We ran PBEsol on the (100) surface of MnGaAl2 (space group I4/mmm) (7.5 Å film) and found that its magnetic moment is 0.43 Bohr magnetons per atom.
We ran HSE06+D3(BJ) on monoclinic lead manganese bromide (PbMn2Br6) (space group C2/m, no. 12) and found that its magnetic moment is 1.11 Bohr magnetons per atom.
When trigonal Ir-Co-Al compound Ir2CoAl (space group P3m1, no. 156) is calculated with PBEsol, the magnetic moment is 0.27 Bohr magnetons per atom.
When a (0001)-oriented film of ruthenium iridium oxide (Ru2IrO6) (about 8 Å thick ({111} on the underlying cubic axes), with Se for the outermost O) is calculated with r2SCAN, the magnetic moment is 0.33 Bohr magnetons per atom.
We ran v2-sregTM on Fe5Si (space group P2/m) and found that its magnetic moment is 1.38 Bohr magnetons per atom.
When a (100)-oriented film of rubidium sodium manganese fluoride (Rb2NaMnF6) (about 12 Å thick, with H for the outermost F) is calculated with HSE06, the magnetic moment is 0.40 Bohr magnetons per atom.
We ran PBEsol on the (010) monoclinic Fe-Pd-Ni compound Fe3PdNi6 surface (space group P21/m, no. 11) (8.1 Å film) and found that its magnetic moment is 1.27 Bohr magnetons per atom.
When the (110) cubic Mg-Gd compound Mg3Gd surface (space group Fm-3m, no. 225) (7.7 Å film) is calculated with LDA (VWN) (remark: not the ground state), the magnetic moment is 1.87 Bohr magnetons per atom.
When monoclinic platinum vanadium telluride (PtV2Te6) (space group C2/m, no. 12) is calculated with rVV10, the magnetic moment is 0.30 Bohr magnetons per atom.
When B1 uranium monoarsenide is calculated with rVV10, the magnetic moment is 1.15 Bohr magnetons per atom.
We ran LDA on the (100) tetragonal Br5 Cs2 Mo1 O1 surface (space group I4mm, no. 107) (7.5 Å film) and found that its magnetic moment is 0.11 Bohr magnetons per atom.
We ran LDA on cubic Hf-Co-Ni-In compound HfCoNiIn (space group F-43m, no. 216) and found that its magnetic moment is 0.12 Bohr magnetons per atom.
We ran TASK on the (11-20) rhombohedral C1 Cr2 N3 Ti2 surface (space group R-3m, no. 166) (4.4 Å film) and found that its magnetic moment is 0.59 Bohr magnetons per atom.
When the (11-20) rhombohedral Co-Pt-Ni compound CoPtNi3 surface (space group R3m, no. 160) (7.7 Å film) is calculated with MVS, the magnetic moment is 0.95 Bohr magnetons per atom.
When monoclinic iron palladium antimonide (Fe2Pd8Sb) (space group C2/m, no. 12) is calculated with HSE03, the magnetic moment is 0.77 Bohr magnetons per atom.
We ran WC on hexagonal Fe6 Ge1 Si1 Sn1 (space group P-6, no. 174) and found that its magnetic moment is 1.37 Bohr magnetons per atom.